DFT results

Formula, System, Method, Calculated smallest direct gap [eV], measured
rhombohedral TiBaO3, "+1.6% (11-20) biaxial strain, out-of-plane dimension fixed", HSE, 4.598, "unstrained TiBaO3 (tetragonal, P4mm): smallest direct gap 3.05 eV (single crystal, 298 K, from k^2 extrapolation, optical absorption edge)"